Computed values

| crystal | space group | system | method | magnetic moment [μB per atom] |
|---|---|---|---|---|
| WRuCoPt | Pmmm, No. 47 | with the lattice vectors of WRuCoNi | r²SCAN | 0.24 |